DFT results

formula	space group	theory	remark	excess enthalpy over a mechanical mixture of C2/m SrAgO2 and C2/m CaAgO2 [meV/atom]
SrCaAg2O4	P-1	LDA	doubtful: it includes the strain energy of another functional's geometry	4.136